Simulation summary

Within DFT (PBEsol), a neutral Ta vacancy in Ag3TaSe2Te2 (Cmm2) (32-atom cell) (remark: doubtful: the moment doesn't fit the electron count, so bands are partly filled on this k-mesh) is found to have a calculated largest spacing between adjacent energy levels near the Fermi level of 1.022 eV and a calculated gap between the highest occupied and lowest unoccupied levels of 0.000 eV.
Neutral antisite scandium on the lithium sublattice in rhombohedral LiScTi2O6 (R3, rhombohedral) (40-atom cell) was studied in r2SCAN meta-GGA, where its calculated largest spacing between adjacent energy levels near the Fermi level equals 3.551 eV and its calculated gap between the highest occupied and lowest unoccupied levels equals 0.000 eV.
A mercury-on-zinc substitution in orthorhombic Sr2ZnO3 (Pnma, orthorhombic) (1 in 8) was studied in DFT (PBEsol), where its calculated largest spacing between adjacent energy levels near the Fermi level equals 2.161 eV and its calculated gap between the highest occupied and lowest unoccupied levels equals 2.161 eV.
Within HSE06 hybrid DFT, a gallium-on-nickel substitution in monoclinic La2NiPtO6 (C2/m, monoclinic) (1 in 4) (remark: not the ground state) is found to have a calculated largest spacing between adjacent energy levels near the Fermi level of 2.234 eV, a net spin magnetization integrated over the cell of 5 μB and a largest on-site spin moment of 1.710 μB.